Calculated properties

| formula | symmetry | case | functional | E_vac − EF [eV] |
|---|---|---|---|---|
| (100)-oriented Hf2Al surface | I4/mcm, tetragonal | 13.5-Å-thick slab | BLYP | 2.6 |
| (10-10)-oriented La3Pt2NiIn3 surface | P-62m, hexagonal | 13.1-Å-thick slab | HISS | 2.8 |
| (101)-oriented La3Ti2N6 surface | I4/mmm, tetragonal | 7.7-Å-thick slab | HISS | 4.4 |
| (001)-oriented Ti5Co6Ni surface | Immm, orthorhombic | 17.8-Å-thick slab | vdW-DF3-opt1 | 4.5 |
| (110)-oriented La3GaO surface | C2/m, monoclinic | 12.4-Å-thick slab | r2SCAN meta-GGA | 2.4 |
| (001)-oriented TiIn surface | Pmma, orthorhombic | 10.2-Å-thick slab | HSE06 hybrid DFT | 4.7 |
| Y3Rh2Au3 | - | slab model of the (10-10) surface, thickness ≈ 12 Å, indices referred to the ordered cell | HISS | 3.4 |
| (110)-oriented AuBi surface | Fm-3m, cubic | 14.4-Å-thick slab | GGA-PBEsol | 4.5 |
| (101)-oriented Cu4As surface | I4/m, tetragonal | 9.3-Å-thick slab | BEEF-vdW | 4.5 |
| (110)-oriented Mg3HfPd4 surface | P4/mmm, tetragonal | 4.6-Å-thick slab | r2SCAN meta-GGA | 3.9 |
| Ti3Pt2NiGe3 | Imm2 | (100) surface, 8.2 Å film | GGA-PBEsol | 4.2 |
| (10-11)-oriented triiron aluminide surface | P63/mmc, hexagonal | 9.0-Å-thick slab | DFT-LDA | 4.0 |
| (10-10)-oriented GdPdSb surface | P63mc, hexagonal | 11.8-Å-thick slab | r2SCAN meta-GGA | 4.4 |
| Nb2Te3 | C2/m | (100) surface, 6.2 Å film | DFT-LDA | 4.8 |
| TiRu | - | (110) film, about 9 Å thick, with Ta for the outermost Ti | WC | 4.8 |
| (110)-oriented ScPt2In surface | P4/mmm, tetragonal | 17.0-Å-thick slab | r2SCAN meta-GGA | 4.3 |